a-InGaZnO$_4$ at a low density of 5.53 g/cm³, Ga atom (bonded to 5 O; to 6 O without the defect; 2.73 Å from the defect) at interstitial H (charge +1; as a hydroxyl; nearest metals Zn at 2.5 Å, Ga at 2.7 Å, In at 2.8 Å, Zn at 2.9 Å and Zn at 3.0 Å); r2SCAN (remark: not checked against measurements; a learned potential made the glass; without the cell's charged background, about 0.2 eV higher per unit of positive charge; with the core hole its sign may differ); initial-state Ga 1s binding-energy shift (relative to its element's mean in the defect-free film) 0.42 eV; initial-state Ga 1s binding-energy shift (relative to the same atom without the defect) 0.39 eV